| Formula | System | Method | d(Cu–Cl) of the new bond in the first product [Å] | Cu-Cl Mayer BO (bond formed, product 1) | Hirshfeld partial charge on the Cu atom of the first product [e] | Newly formed Ti–N bond distance in product 2 [Å] | BO_Mayer(Ti–N) of the new bond in product 2 | Hirshfeld partial charge q(Ti) in the second product [e] |
|---|---|---|---|---|---|---|---|---|
| gas-phase ligand exchange Cu(iPr-amd) + TiCl4 → CuCl + Ti(iPr-amd)Cl3 | iPr-amd: N,N'-diisopropylacetamidinate | ωB97X-D3(BJ) | 2.08 | 0.94 | 0.42 | 2.01 | 1.32 | 0.44 |